DFT results

Q: What does r²SCAN give for NaCaCu2Sb2 [P-3m1]?
A: The energy of formation is -0.51 eV/atom.

Task: estimate the r²SCAN result for orthorhombic W2MoMn3B4 (tungsten molybdenum manganese boride) [Amm2, orthorhombic].
Answer: energy of formation -0.42 eV/atom

Q: What does r²SCAN+rVV10 give for cubic Cs2KLaCl6 (cesium potassium lanthanum chloride) [Fm-3m, cubic]?
A: The energy of formation is -2.52 eV/atom.

Q: What does r²SCAN give for half-Heusler RuSbTa?
A: The energy of formation is -0.47 eV/atom.

Q: What does r²SCAN give for orthorhombic BaAu2H (barium gold hydride) [Imm2, orthorhombic]?
A: The energy of formation is -0.62 eV/atom.

Q: What does r²SCAN give for Ra2LuPaO6 [Fm-3m]?
A: The energy of formation is -3.59 eV/atom.

Task: estimate the r²SCAN+rVV10 result for monoclinic Li2ZnGeO4 (lithium zinc orthogermanate) [Pc, monoclinic].
Answer: energy of formation -2.08 eV/atom

Q: What does r²SCAN give for tetragonal ZnBr2 (zinc(II) bromide) [I-42d, tetragonal]?
A: The energy of formation is -1.04 eV/atom.
Experimentally, ZnBr2 (tetragonal, I41/acd) has a formation enthalpy of -330 kJ/mol.

Q: What does r²SCAN give for orthorhombic NaRaI3 (sodium radium iodide) [Pnma, orthorhombic]?
A: The energy of formation is -1.82 eV/atom.

Q: What does r²SCAN give for monoclinic VO2F (vanadium dioxide fluoride) [Cc, monoclinic]?
A: The energy of formation is -2.59 eV/atom.

Task: estimate the r²SCAN+rVV10 result for orthorhombic Na3AlSb2 (sodium aluminum antimonide) [Ibam, orthorhombic].
Answer: energy of formation -0.49 eV/atom

Q: What does r²SCAN+rVV10 give for tetragonal Na2CdSe2 (sodium cadmium selenide) [P-4m2, tetragonal]?
A: The energy of formation is -0.93 eV/atom.

Task: estimate the r²SCAN+rVV10 result for orthorhombic Br4Cl2CsRb [Pmn21, orthorhombic] (non-spin-polarized).
Answer: energy of formation -1.18 eV/atom

Task: estimate the HSE06 result for monoclinic F6GeHgRb [C2/m, monoclinic].
Answer: energy of formation -2.45 eV/atom

Q: What does r²SCAN give for trigonal CaMgCu2As2 (calcium magnesium copper arsenide) [P-3m1, trigonal]?
A: The energy of formation is -0.68 eV/atom.

Task: estimate the HSE06 result for cubic calcium difluoride.
Answer: energy of formation -4.08 eV/atom
As measured, it has a formation enthalpy of -290.2 kcal/mol (298 K).

Q: What does PBEsol give for tetragonal CsCo4P3 (cesium cobalt phosphide) [P4/mmm, tetragonal]?
A: The energy of formation is -0.64 eV/atom.

Task: estimate the r²SCAN result for monoclinic Ba5Ac2Nb16O40 (barium actinium niobium oxide) [Pm, monoclinic].
Answer: energy of formation -3.01 eV/atom

Task: estimate the r²SCAN result for monoclinic Rb2CaSnO4 (rubidium calcium tin oxide) [P21/m, monoclinic].
Answer: energy of formation -2.07 eV/atom

Task: estimate the r²SCAN result for rhombohedral BaHgF4 (barium mercury fluoride) [R-3m, rhombohedral].
Answer: energy of formation -2.85 eV/atom

Q: What does r²SCAN give for monoclinic CsH3Li2O3 [P21/m, monoclinic]?
A: The energy of formation is -1.58 eV/atom.

Task: estimate the r²SCAN result for rhombohedral Ca3(PO4)2 (tricalcium orthophosphate) [R-3, rhombohedral].
Answer: energy of formation -3.12 eV/atom
Experimentally, Ca3(PO4)2 (whitlockite, R3c) has a formation enthalpy of -986.2 kcal/mol (298 K).

Task: estimate the r²SCAN+rVV10 result for Ag3AuBr4 [Pm-3m].
Answer: energy of formation -0.28 eV/atom

Q: What does r²SCAN give for trigonal Cu2ISe [P-3m1, trigonal]?
A: The energy of formation is -0.09 eV/atom.

Task: estimate the r²SCAN+rVV10 result for orthorhombic AcBr3 (actinium(III) bromide) [Cmcm, orthorhombic].
Answer: energy of formation -2.37 eV/atom

Task: estimate the r²SCAN result for trigonal KLa2BiO6 (potassium lanthanum bismuth oxide) [P-3m1, trigonal].
Answer: energy of formation -2.37 eV/atom

Task: estimate the r²SCAN result for Sc2(HPO3)3 [P63/m].
Answer: energy of formation -2.42 eV/atom

Task: estimate the r²SCAN+D4 result for trigonal Li3LuBi2S6 (lithium lutetium bismuth sulfide) [P-3m1, trigonal].
Answer: energy of formation -1.28 eV/atom

Q: What does r²SCAN+rVV10 give for tetragonal RbAlS2 (rubidium aluminum sulfide) [I4/mcm, tetragonal]?
A: The energy of formation is -1.47 eV/atom.

Q: What does r²SCAN give for SrTl5 [P-62m]?
A: The energy of formation is -0.18 eV/atom.

Q: What does r²SCAN+rVV10 give for orthorhombic SrRuH8 (strontium ruthenium hydride) [Pmmn, orthorhombic]?
A: The energy of formation is -0.31 eV/atom.

Q: What does optB86b-vdW give for BaIr2P2 [I4/mmm]?
A: The energy of formation is -0.87 eV/atom.